Calculated properties

amorphous multicomponent oxide with In, Ga and Zn cations in a mole ratio of 5:1:6, In atom (bonded to 6 O; 2.72 Å from the defect) at interstitial H (charge +1; as a hydroxyl; nearest metals Zn at 2.4 Å, In at 2.5 Å, In at 2.6 Å, In at 2.7 Å and In at 3.0 Å) by HSE06 on r²SCAN geometries (remark: such values missed their lab check, which had only other elements; a learned potential made the glass; the structure isn't a minimum in HSE06; the sign means little, as η is near 1) → C_Q(¹¹⁵In) -63 MHz
amorphous In-Ga-O with In:Ga = 3:1, O atom (bonded to 3 In and 1 Ga; to 2 In and 1 Ga without the defect; 2.56 Å from the defect) at an O vacancy holding one H (charge +1; as H on metal; the missing O was bonded to 3 In and 1 Ga; nearest metals Ga at 2.0 Å, In at 2.1 Å, In at 2.2 Å, In at 2.4 Å and In at 3.6 Å) by HSE06 on r²SCAN geometries (remark: such values missed their lab check; a learned potential made the glass) → C_Q(¹⁷O) 2.96 MHz
gaseous WH2Cl3 by ωB97M-V//ωB97X-D3(BJ) (remark: a structure keeps a stray imaginary mode) → ground-state spin multiplicity 2
amorphous Ga-Zn-O with Ga:Zn = 1:2, O atom (bonded to 4 Zn; 2.93 Å from the defect) at an O vacancy (charge +2; the missing O was bonded to 3 Zn; nearest metals Zn at 2.1 Å, Zn at 2.7 Å, Zn at 2.7 Å, Ga at 3.2 Å and Zn at 3.3 Å) by r2SCAN (remark: not checked against measurements; a learned potential made the glass; includes a lasting rearrangement of the glass; without the cell's charged background, about 0.2 eV higher per unit of positive charge; with the core hole its sign may differ) → initial-state ΔBE(O 1s) vs. the O mean in the defect-free film 0.40 eV, initial-state O 1s core-level shift (CLS) from the same atom's binding energy in the pristine structure -0.04 eV
H₂ adsorbed on Mo(321) in the presence of 1.8 preadsorbed ethylbenzene molecules per nm², 1.67 nm² cell, PhEt: ethylbenzene by rev-vdW-DF2 (remark: this method missed its lab check on clean surfaces; it may split as it lands) → adsorption energy E_ads (negative = bound) -0.32 eV
zinc-blende SiGe (F-43m), Cr on Si's site, an ordered alloy, charge -1, spin 3/2, about C3v symmetry, nucleus: Si with 4 Ge at 2.37 to 2.41 Å, 3.87 Å from the atom with the most spin, mean of 3 alike by DD-PBE0 on HSE06 geometries (remark: may be spin-contaminated) → ∫(ρ↑ − ρ↓) dV over the atom's Voronoi cell 0.000 electrons
amorphous In-Ga-Zn oxide (In:Ga:Zn = 2:1:2), mean spectrum of 56 random O atoms, defect-free, 1 eV broadening, energy scale calibrated to ZnO's measured peak by r²SCAN with a full core hole (remark: such values missed their lab check; a learned potential made the glass) → E_onset (O K-edge, σ = 0.25 Mb) 531.80 eV, absorption-weighted mean photon energy ⟨E⟩ at the O K edge from 528 to 548 eV 538.49 eV, position of the only O K-edge absorption peak 534.4 eV
Al(acac)(CH3)2 adsorbed on Al/Cu-terminated η2-CuAl(001) (axes b < c < a), acac: acetylacetonate by rev-vdW-DF2 (remark: this method missed its lab check) → adsorption energy E_ads (negative = bound) -2.21 eV, formation energy taking Al(s), CH₄(g), H₂O(g) and H₂(g) as the reference states 2.46 eV
Mo(NH3)Cp2 adsorbed on Mo/N-terminated β-Mo2N(001) by rev-vdW-DF2 (remark: this method missed its lab check; an adsorbate's ring lies on the surface, and has nearly left its metal) → formation energy taking Mo(s), CH₄(g), NH₃(g) and H₂(g) as the reference states 8.38 eV
gaseous NiBr, name: nickel monobromide by G0W0@ωB97X-D3(BJ)//ωB97X-D3(BJ) (remark: not checked against measurements) → negative of the energy of occupied level 13 relative to vacuum, counted from the highest, degenerate levels grouped 22.6 eV
bare, unpassivated (1̄11) surface of the monoclinic polymorph of ZrO₂, surface Zr atom (bonded to 6 O, and to C of the adsorbate; 0.9 Å below the adsorbate-free surface's top heavy atom) beside intact adsorbed ZnEt2, coverage 0.75 per nm² by r²SCAN on r²SCAN+rVV10 geometries → ground-state partial charge on Zr from Bader analysis 2.62 e, Bader atomic charge q(Zr) in the core-hole final state, hole charge counted 2.63 e
zinc blende GaP, N_{P}-Hᵢ associate, charge +1, atom: P with 4 Ga at 2.29 to 2.40 Å, 3.4 Å from the defect by HSE06 ΔSCF on r²SCAN geometries (remark: such values missed their lab check, which had only other elements; one k-point can split like atoms by about 0.3 eV) → P 2p core-electron binding energy shift (ΔCEBE) relative to the pristine lattice 0.51 eV